First-principles data

Compound; System; Functional; Remark; Result
unpassivated clean AlAs(110) surface; "reaction In(CH3)3(g) → In(CH3)2* + CH3* (dissociative adsorption; In(CH3)2 goes to the As atom and CH3 to the Al atom) at two bonded surface atoms (bare Al and bare As), periodic surface cell, 1.36 nm²"; ωB97M-V//r2SCAN+rVV10; not checked against measurements; reaction energy (from the separated reactants to the product) -2.15 eV
surface reaction Ti(CH₃C(CH₂)CH₃)F₃(ads) → TiF₃(ads) + CH₃C(CH₂)CH₃(ads) on Al-terminated Al₃Ti(110); -; optB88-vdW//rev-vdW-DF2; this method puts whole depositions too far uphill; reaction energy (each species adsorbed separately) 0.45 eV
amorphous Al2O3 with 7.2 OH per nm²; "reaction O-H* + MoCl5 → O-MoCl4* + HCl at a full inhibitor layer of benzotriazole (bound by benzotriazole + OH* → C6H4N3* + H2O; 3.6 per nm²), less one molecule per cell,, 1.11 nm² cell"; HSE06-D3(BJ)//r2SCAN+rVV10; "not checked against measurements; one patch of a glass that a learned potential made; the slab has a lower form"; reaction energy (from the separated reactants to the separated products) -1.31 eV
CH₃N(a) → CH₃(a) + N(a) on CoSi₂(110)-Co/Si; -; optB88-vdW//rev-vdW-DF2; not checked against measurements; reaction energy (each species adsorbed separately) 0.50 eV
hydroxylated ZrO₂(1̄11) in the monoclinic phase, with 4.5 bridging OH/nm²; "reaction O-H* + Ru(EtCp)2 → O-Ru(EtCp)* + EtCpH (Ru(EtCp)2 = bis(ethylcyclopentadienyl)ruthenium) at a full inhibitor layer of aniline (bound by aniline + OH* → C6H6N* + H2O; 2.3 per nm²), less one molecule per cell,, simulation cell cross-section 1.33 nm²"; ωB97M-V//r2SCAN+rVV10; not checked against measurements; reaction energy (from the separated reactants to the adsorbed products) 0.98 eV
clean molybdenum (110) surface; "reaction Mo(PhEt)2 → C16H19Mo* + H* (by C-H scission; Mo(PhEt)2 = bis(ethylbenzene)molybdenum), simulation cell cross-section 1.12 nm²"; r2SCAN+rVV10; "not checked against measurements; a structure isn't fully relaxed"; reaction energy (from the separated reactants to the adsorbed products, with the surface annealed) -5.02 eV
hydrogenated amorphous silicon carbon nitride (SiCN:H) with 39 at.% H (model composition Si₃₆N₂₂C₂₈H₅₄); reaction Si-C + H2S → Si-SH + H-C of one molecule with one Si-C bond, lowest value found among bonds of this type; r2SCAN on r2SCAN+rVV10 geometries; "the same calculation in r2SCAN+rVV10 missed its lab check on reaction energies; the glass is a bond-switching model"; reaction energy (from the free gas and the empty glass, negative if favourable) -1.42 eV
bare TiN(100); "reaction [C6H5N]H* + MoCp2H2 → [C6H5N]MoH(C5H5)2* + H2 (MoCp2H2 = bis(cyclopentadienyl)dihydridomolybdenum) at a full inhibitor layer of aniline (bound by aniline → C6H6N* + ½ H2; 4.5 per nm²), less one molecule per cell,, 1.78 nm² cell"; r2SCAN+rVV10; "not checked against measurements; other bonds change too"; "reaction energy (from the separated reactants to the adsorbed products) 1.28 eV; reaction energy (from the separated reactants to the separated products) 1.31 eV"
decomposition of adsorbed SiI₂N(C(CH₃)(NCH₃))(CH₃) to adsorbed SiIN(C(CH₃)(NCH₃))(CH₃) and an adsorbed iodine atom on Si-terminated MnP-type RhSi(011) (lattice parameters b < a < c); -; RPBE//rev-vdW-DF2; not checked against measurements; reaction energy (each species adsorbed separately) -0.75 eV
reaction Rh(acac)(cod)* → Rh(cyclo[CCH2CH2CHCHCH2CH2CH])(acac)* + H* on Rh(211); acac: acetylacetonate, cod: 1,5-cyclooctadiene; RPBE//rev-vdW-DF2; this method puts whole depositions too far uphill; reaction energy (each species adsorbed separately) -0.55 eV
a-InGaZnO₄ with a surface OH coverage of 6.9 per nm²; "reaction [C4H9S]* + HfCl4 → Cl* + [C4H9S]HfCl3 at a full inhibitor layer of butanethiol (bound by BuSH + OH* → C4H9S* + H2O; 5.2 per nm²), less one molecule per cell,, simulation cell cross-section 1.16 nm²"; rev-vdW-DF2//r2SCAN+rVV10; "not checked against measurements; one patch of a glass that a learned potential made; the slab has a lower form"; reaction energy (from the separated reactants to the separated products) 0.61 eV
the reaction P2* → 2 P* on Si-terminated TaSi2(10-12); -; RPBE//rev-vdW-DF2; "not checked against measurements; the surface itself rearranges"; reaction energy (each species adsorbed separately) -0.25 eV
bare Co(0001); "reaction C6H17N2Si* + H2 → SiMe2(NMe2)2 + H* at a full inhibitor layer of bis(dimethylamino)dimethylsilane (bound by SiMe2(NMe2)2 → SiC6H17N2* + ½ H2; 0.7 per nm²), 1.47 nm² cell"; r2SCAN+rVV10; this method missed its lab check on layers' densities and losses; "reaction energy (from the separated reactants to the adsorbed products) -0.99 eV; reaction energy (from the separated reactants to the separated products) 0.54 eV; desorption energy of the gaseous product 1.53 eV"
NH₂/NH-terminated amorphous Si₃N₄ (4.3 NH₂/nm², 4.3 NH/nm²); reaction N-H* + AlMe2(OiPr) → N-AlMe2* + iPrOH (AlMe2(OiPr) = isopropoxodimethylaluminium), simulation cell cross-section 1.16 nm²; optB88-vdW//r2SCAN+rVV10; "not checked against measurements; its edge-sharing tetrahedra may be unusually reactive; one patch of a glass that a learned potential made; the slab has a lower form"; "reaction energy (from the separated reactants to the adsorbed products) -1.65 eV; reaction energy (from the separated reactants to the separated products) -0.65 eV; desorption energy of the gaseous product 0.99 eV"
methylated amorphous SiO₂ with 2.8 Si-CH₃/nm² and 1.4 OH/nm² (model of SiOCH); reaction O-H* + Ta(NMe2)5 → O-Ta(NMe2)4* + HNMe2 (Ta(NMe2)5 = pentakis(dimethylamido)tantalum), simulation cell cross-section 1.45 nm²; optB88-vdW//r2SCAN+rVV10; "not checked against measurements; one patch of a glass that a learned potential made; the slab may have a lower form"; "reaction energy (from the separated reactants to the adsorbed products) -1.95 eV; reaction energy (from the separated reactants to the separated products) -1.61 eV; desorption energy of the gaseous product 0.34 eV"
reaction step RhCl₃* + Al(N(CH₃)₂)3* → RhCl₂* + Al(N(CH₃)₂)3Cl* on RhAl(110) with both Al and Rh in the terminating layer; -; RPBE//rev-vdW-DF2; this method puts whole depositions too far uphill; reaction energy (each species adsorbed separately) -0.34 eV